1. K2AgAs (Cmcm): r2SCAN E_form -0.50 eV atom⁻¹
2. CoCr2Br6 (Pnnm): r2SCAN+U+rVV10 maximum on-site magnetic moment 3.56 μ_B, spontaneous magnetization 0.25 T, energy by which FM order is favored over the best competing order -24.5 meV per magnetic atom
3. GdNb3Te6 (Cm): r2SCAN (remark: the magnetic order is undecided) maximum on-site magnetic moment 7.02 μ_B, spontaneous magnetization 0.00 T, energy by which FM order is favored over the best competing order 0.0 meV per magnetic atom
4. RbKZnBr4 (Cmcm): r2SCAN E_form -1.60 eV atom⁻¹
5. K3AuO (Pm-3m): r2SCAN+rVV10 calculated density 3.95 g/cc, energy above the convex hull of competing phases 29 meV atom⁻¹, cohesive energy per atom 2.69 eV atom⁻¹
6. tungsten oxytetrabromide (I4): GW (G0W0 from r2SCAN) calculated band gap 2.20 eV
7. Cs2NaMoF6 (Fm-3m): PBEsol calculated lowest direct bandgap 2.00 eV
8. ZnAlSbTe (Pmm2): r2SCAN+rVV10 calculated density 4.95 g/cc, energy above the convex hull of competing phases 8 meV atom⁻¹, cohesive energy per atom 3.06 eV atom⁻¹